Computed values

| Compound | Space group | Case | Functional | Remark | Total net spin on aluminum atoms [electrons] | Total net spin on germanium atoms [electrons] | Total net spin on nitrogen atoms [electrons] |
|---|---|---|---|---|---|---|---|
| wurtzite AlN | P6₃mc, #186 | N self-interstitial next to Ge incorporated on the Al sublattice (Nᵢ–Ge_{Al}), charge -1, spin 1/2, about Cs symmetry | PBEsol on HSE06 geometries | this charge is never the stable one | 0.19 | 0.29 | 0.52 |